Br1 In1 (Cmcm) by r2SCAN+rVV10 => density 5.20 g/cm³, energy above competing phases -19 meV/atom, cohesive energy 2.81 eV/atom; vs measured: density 4.96 g/cm³ (orthorhombic, 298 K)
O3 Sr1 Te1 (P21/c) by HSE06 => least vertical distance from the electrons' band to the next, near its edge, in HSE06, up to 5 eV 0.10 eV
Be4 Cd1 Pt5 (P4/mmm) by LDA => formation energy -0.72 eV per atom
Ge1 Te2 (P-3m1) by vdW-DF-cx => density 6.70 g/cm³, energy above competing phases 67 meV/atom, states at Fermi level 0.56 per eV per atom
Ge2 Sc1(111) surface (Cmcm) by PBEsol => work function 4.12 eV
S4 Sn3 (C2/m), K_{i} center by a hydrogen-like model (on r2SCAN+rVV10's band mass) (remark: a hydrogen-like estimate) => defect's donor level, below the conduction-band bottom 0.00 eV, defect's deepest level, from the nearer band edge 0.00 eV
B32 In15 Ir32 Pt1 (C2/m) by r2SCAN => magnetic moment 0.00 μB per atom
Co2 In3 La7 (Cmmm) by HSE06 => calculated band gap 0.00 eV
Ca2 Pt3 Si5 (Ibam) by r2SCAN => magnetic moment 0.00 μB per atom
Ni2 O6 Sb1 Sc1 (R3) by r2SCAN+U+rVV10 => magnetic moment 0.00 μB per atom
Bi1 C1 Zr3 (Cmcm), face: (1 0 0) by r2SCAN => surface energy of the lowest termination of (100) 1.33 J/m², work function of the lowest termination of (100) 4.07 eV
Al1 Cd1 Ni1 O4(11-2) surface (C2/c) by r2SCAN => adsorption energy of whole H2 in r2SCAN -0.14 eV
Co1 Ga1 Ge1 (P21/m) by r2SCAN => density 7.68 g/cm³, energy above competing phases 74 meV/atom, states at Fermi level 0.59 per eV per atom
F8 Na2 Zn3(100) surface (C2/m) by r2SCAN => surface energy 0.35 J/m²
FeCo6 (C2/m) by r2SCAN => elongation of the equilibrium shape 1.01, flatness of the equilibrium shape 1, mean surface energy of the equilibrium shape 2.56 J/m², formation energy of a 5 nm particle 0.168 eV per atom, sphericity of the equilibrium shape 0.95
spinel CdSc2Se4 by G0W0 with spin-orbit coupling => calculated band gap 1.71 eV